Simulation summary

| Crystal | Symmetry | Functional | Result |
|---|---|---|---|
| SnGe6Se8 | R-3 | r2SCAN+rVV10 shifted to the HSE06 gap | refractive index n (λ → ∞) 3.51; high-frequency relative permittivity 12.3; n(589 nm) 4.49; optical anisotropy Δn in the long-wavelength limit 0.549; birefringence (λ = 589 nm) 1.475; energy at which direct absorption first reaches 1 per micrometre 1.02 eV |
| Cd1 Ce1 Fr1 Se3 | Cmcm | r2SCAN+rVV10 shifted to the HSE06 gap | refractive index n (λ → ∞) 2.13; high-frequency relative permittivity 4.53; n(589 nm) 2.20; optical anisotropy Δn in the long-wavelength limit 0.084; birefringence (λ = 589 nm) 0.097; Abbe number (νd) 22 |
| Cu1 S3 Sc1 Sn1 | Cmc2₁ | r2SCAN shifted to the HSE06 gap | refractive index n (λ → ∞) 3.02; high-frequency relative permittivity 9.14; n(589 nm) 3.49; optical anisotropy Δn in the long-wavelength limit 0.028; birefringence (λ = 589 nm) 0.069; energy at which direct absorption first reaches 1 per micrometre 2.18 eV |
| Au1 K5 O2 Te1 | P4/mmm | r2SCAN+rVV10 shifted to the HSE06 gap | refractive index n (λ → ∞) 1.81; high-frequency relative permittivity 3.29; n(589 nm) 1.88; optical anisotropy Δn in the long-wavelength limit 0.124; birefringence (λ = 589 nm) 0.164; energy at which direct absorption first reaches 1 per micrometre 2.99 eV |
| Bi1 Cs3 O6 Sb2 | P3̄m1 | r2SCAN shifted to the HSE06 gap | refractive index n (λ → ∞) 2.07; high-frequency relative permittivity 4.27; n(589 nm) 2.22; optical anisotropy Δn in the long-wavelength limit 0.099; birefringence (λ = 589 nm) 0.169; energy at which direct absorption first reaches 1 per micrometre 2.33 eV |
| Cl5 Cu1 Rb1 Y1 | C2/c | r2SCAN+rVV10 shifted to the HSE06 gap | refractive index n (λ → ∞) 1.73; high-frequency relative permittivity 2.99; n(589 nm) 1.76; optical anisotropy Δn in the long-wavelength limit 0.043; birefringence (λ = 589 nm) 0.054; Abbe number (νd) 28 |
| Fe1 Pd1 Sn2 Ta2 | I4̄2d | r2SCAN shifted to the HSE06 gap | refractive index n (λ → ∞) 4.44; high-frequency relative permittivity 19.7; n(589 nm) 6.89; optical anisotropy Δn in the long-wavelength limit 0.006; birefringence (λ = 589 nm) 0.269; energy at which direct absorption first reaches 1 per micrometre 1.75 eV |
| Cr1 O8 Ta2 Zn2 | P1̄ | r2SCAN+U shifted to the HSE06 gap | refractive index n (λ → ∞) 2.12; high-frequency relative permittivity 4.49; n(589 nm) 2.21; optical anisotropy Δn in the long-wavelength limit 0.085; birefringence (λ = 589 nm) 0.149; energy at which direct absorption first reaches 1 per micrometre 2.62 eV |
| Au1 Cs1 S1 | Cmcm | r2SCAN+rVV10 shifted to the HSE06 gap | refractive index n (λ → ∞) 2.14; high-frequency relative permittivity 4.58; n(589 nm) 2.24; optical anisotropy Δn in the long-wavelength limit 0.344; birefringence (λ = 589 nm) 0.416; Abbe number (νd) 14 |
| HfNH | F-43m | r2SCAN shifted to the HSE06 gap | refractive index n (λ → ∞) 2.85; high-frequency relative permittivity 8.12; n(589 nm) 3.06; Abbe number (νd) 10; energy at which direct absorption first reaches 1 per micrometre 3.31 eV; calculated blueshift of the absorption onset from the bandgap 0.29 eV |
| Cd1 F1 P1 Sr1 | P4/nmm | r2SCAN shifted to the HSE06 gap | refractive index n (λ → ∞) 2.65; high-frequency relative permittivity 7.01; n(589 nm) 3.05; optical anisotropy Δn in the long-wavelength limit 0.156; birefringence (λ = 589 nm) 0.405; energy at which direct absorption first reaches 1 per micrometre 2.05 eV |
| Cl7 Fr3 Mn2 | I4/mmm | r2SCAN+U+rVV10 shifted to the HSE06 gap | refractive index n (λ → ∞) 1.76; high-frequency relative permittivity 3.11; n(589 nm) 1.79; optical anisotropy Δn in the long-wavelength limit 0.000; birefringence (λ = 589 nm) 0.000; Abbe number (νd) 41 |